[DFT-r2SCAN] SnS (space group P4/nmm), (001) surface, 11.5 Å film: EA = 3.4 eV; vs expt.: SnS (Pnma): electron affinity = 3.65 eV (single crystal, 300 K, XPS and IPES)
[DFT-PBEsol] Ta2Pt4Ni3 (space group C2/m) (remark: without LO-TO splitting): highest-frequency Γ mode without LO–TO splitting = 217 cm-1
[SOGGA] (100)-oriented orthorhombic Ni₃Al₂ surface (space group Fdd2), 4.2 Å film: work function Φ = 4.7 eV
[DFT-PBEsol] triclinic Au₃Ag₂In₂ (space group P1̄) (remark: doubtful: it relaxed to a cell whose proportions differ from the given one's by over 8%): average volume per atom = 18 Å³/atom